Computed values

| Crystal | Space group | Method | Result |
|---|---|---|---|
| CuCm4O7 | C2/m, monoclinic | DFT (r2SCAN) | electron effective mass me* along the b direction 0.79 m0; electron effective mass at 11° from the a axis 24 m0 |
| HfTiCSe | R3m, rhombohedral | DFT (r2SCAN) | average interband contribution to Im(ε) in the 800–2500 nm range 30 |